DFT results

1. trigonal AcNpO6Ti (space group P312): DFT (r2SCAN) effective DOS Nv (T = 300 K) 3.1e+20 per cm³, VB1–VB2 splitting in the spin channel of the VBM 0.48 eV, energy separation between the spin-up and spin-down valence-band maxima 1.89 eV